Simulation summary

Formula  Space group  System  Theory  Remark  Result
amorphous In-Zn oxide (In:Zn = 2:1)  -  In atom (bonded to 6 O; 3.04 Å from the defect) at interstitial H (charge +1; as a hydroxyl; nearest metals Zn at 2.3 Å, In at 2.6 Å, In at 2.7 Å, In at 2.8 Å and In at 2.8 Å)  HSE06 on r2SCAN geometries  such values missed their lab check, which had only other elements; a learned potential made the glass  quadrupole coupling C_Q of ¹¹⁵In -190 MHz
non-crystalline silicon oxycarbide containing 9 atom % C but no H (simulation cell Si$_{42}$C$_{10}$O$_{64}$)  -  reaction Si-O + HCl → Si-Cl + H-O of one molecule with one Si-O bond, at one typical 1.63 Å bond of the attacked SiO4 unit, leaving O shared by 2 Si with a bond angle of 134°, molecule adjacent prior to reaction  r2SCAN+rVV10  the glass is a bond-switching model  distance from the attacked Si to the leaving O 1.64 Å; distance from the attacked Si to the molecule's Cl 2.97 Å; distance from the molecule's Cl to the transferred H 1.32 Å; distance from the leaving O to the transferred H 2.30 Å
aqueous cleavage of the Si-N bond of Si(NH2)2(OH)-NHSiH3 (a cluster model of silicon nitride) by H2O2 (keeping its O-O bond)  -  extra explicit waters: 3, etchant: 1 M, mechanism: associative  PBE0-D3(BJ)/SMD//B3LYP-D4  this method missed its lab check; ωB97M-V's Si-N barriers are far below those from measured etch rates  Gibbs energy barrier at 25 °C (largest rise from the reactants or any minimum reached first) 59.3 kJ/mol; log10 of the Eyring rate per bond in s⁻¹ (25 °C, 1 mol/L of etchant) 2.4
gas-phase dissociative ionization e⁻ + IrCp(NCMe) → Ir(NCMe) + Cp⁺ + 2 e⁻  -  NCMe: acetonitrile  PBE0-D3(BJ)//ωB97X-D3(BJ)  not checked against measurements  thermochemical threshold energy at 0 K 11.74 eV
free-standing (111) slab of monoclinic (P21/c) ZrO$_2$ with 5 cation layers  -  4 HF(ads) per side per cell, cell area 49 Å²  one-shot HSE06 on r2SCAN+rVV10 orbitals and geometries  not checked against measurements; sensitive to the arrangement of H; the k-mesh can miss a band edge  ionisation energy (mean of both faces) 8.59 eV; electron affinity (mean of both faces) 3.16 eV; calculated band gap (counting any surface states) 5.4 eV
NiB  Cmcm  (111) top surface, current in that plane and perpendicular to [1-10], single crystal with fully diffuse surfaces  r2SCAN + a Boltzmann size-effect model  not checked against measurements; its bulk resistivity comes from a calculation that missed its lab check  thin-film resistivity at 295 K (5 nm thick) 16.6 μΩ cm; thin-film resistivity at 295 K (10 nm thick) 13.2 μΩ cm; thin-film resistivity at 295 K (20 nm thick) 11.4 μΩ cm
formation of Mo(H$_2$O)N* from Mo(NH)(OH)* on the Mo/N-terminated (001) surface of β-Mo$_2$N  -  -  optB88-vdW//rev-vdW-DF2  this method puts whole depositions too far uphill  reaction energy (each species adsorbed separately) 1.51 eV
wurtzite Al$_{0.83}$Sc$_{0.17}$N doped with 16.7% La on the cation sites  -  0 GPa, Al$_{32}$Sc$_8$La$_8$N$_{48}$ quasirandom supercell, single configuration  r2SCAN+rVV10  this method missed its lab check  electromechanical coupling kt² 10.6 %
reaction RuCp2* + O* → Ru(Cp)* + cyclo[CH(O)CHCHCHCH]* on Ru(0001) precovered with 5.0 O per nm²  -  cell cross-section 1.59 nm^2  r2SCAN+rVV10//rev-vdW-DF2  the same calculation in rev-vdW-DF2 missed its lab check on clean surfaces' barriers; a lower path, on which other bonds change too, may exist; the barrier may be too low, as DFT didn't follow the whole path; only an estimate, as no saddle converged  activation barrier from the separately adsorbed reactants 2.05 eV
one Mo atom on free-standing monolayer 1H-MoS$_2$ with one S vacancy in the top face, under 6% biaxial tensile strain  -  -  r2SCAN+rVV10  not checked against measurements; a trap on the path costs more to leave; assumes that the spin changes freely; leaving the opening costs more  barrier to pass through the sheet from where it lands (from above) 0.44 eV; barrier to pass through the sheet from where it lands (from below) 1.13 eV
amorphous SiO$_2$ after drying, with 1.4 free OH/nm² and exposed, strained Si centers  -  C atom (in C2H4O; bonded to H, O and C, and to O of the surface) of reacted MeCHO (inserted into a surface Si-O bond), surface coverage 0.69 nm⁻²  r2SCAN+rVV10  one small patch, and a learned potential made the glass; the surface is metastable, as it has a lower form; other products may be lower  bond length C-H 1.10 Å; bond length C-O 1.43 Å; bond length C-C 1.50 Å; bond length C-O (to the surface) 1.41 Å; height above the adsorbate-free surface's top heavy atom -0.6 Å
the reaction NHN* → N2* + H* on Rh(111)  -  -  optB88-vdW//rev-vdW-DF2  the same calculation in rev-vdW-DF2 missed its lab check; the saddle is mainly another motion than the bond's breaking  activation barrier from the adsorbed reactant 0.66 eV
amorphous In-Ga-Zn oxide (In:Ga:Zn = 4:2:3)  -  O vacancy (charge +1; the missing O was bonded to 3 In; nearest metals In at 2.1 Å, In at 2.1 Å, In at 2.5 Å, Zn at 2.9 Å and In at 3.3 Å)  LAK on r2SCAN geometries  not checked against measurements; a learned potential made the glass; it may ionize in a larger cell; this form is never the stable one in HSE06  standard deviation of the whole ESR pattern from In, Ga and H hyperfine splittings 216.6 mT; standard deviation of the whole ESR pattern from In, Ga and H hyperfine splittings (without the nucleus that adds most) 103.7 mT; participation ratio of the spin (as a share of a cell of about 170 atoms) 0.073
gaseous SbCl2(NiPr2)  -  -  PBE0-D3(BJ)  -  dipole moment 3.89 D; HOMO energy -6.70 eV; calculated HOMO-LUMO gap 5.38 eV; zero-point energy 517.4 kJ/mol; standard entropy at 298 K 502 J/(mol K); harmonic wavenumber of the strongest infrared band 1224 cm-1
gas-phase dissociative ionization e⁻ + AlH2(OiPr) → AlH(OiPr)⁺ + H + 2 e⁻  -  -  CCSD(T)//ωB97X-D3(BJ)  not checked against measurements  thermochemical threshold energy at 0 K 10.26 eV
diffusion of the interstitial H along the Σ5 (210)[001] symmetric tilt grain boundary in diamond-cubic Si  -  charge state of the defect: -1  DFT (PBEsol)  not checked against measurements; no finite-size charge correction  migration barrier (along [001]) 0.65 eV; migration barrier (along [1-20]) 0.85 eV; migration barrier in the easiest direction minus the bulk's 0.31 eV